Computed values

When orthorhombic WMoRuNi in Pmm2, no. 25 is calculated with r2SCAN, the volume is 13.9 Å³ per atom.
When rhombohedral Ba₂SrCu₃As₃ in R32, no. 155 is calculated with r2SCAN, the volume is 24.2 Å³ per atom.
When cubic Rb₃CoH₆ in Fm3̄m, no. 225 is calculated with r2SCAN, the volume is 15.3 Å³ per atom.
When cubic MnRuZnGa in F4̄3m, no. 216 (magnetic configuration: parallel) is calculated with r2SCAN, the volume is 13.6 Å³ per atom.